Simulation summary

LaYbSe₃ [No. 63]
functional: r2SCAN+rVV10
magnetic moment: 0.00 μB per atom

HfMoSi [No. 62]
functional: RPBE
O adsorption energy (RPBE): -2.47 eV
C adsorption energy (RPBE): 1.03 eV
RPBE adsorption energy difference E_ads(C) − E_ads(O): 3.49 eV

Cr₅N₆ [No. 193]
functional: r2SCAN
formation energy per atom: -0.57 eV/atom

(221)-oriented Ca₂MgCu₂ surface [No. 15]
functional: r2SCAN
work function Φ: 3.18 eV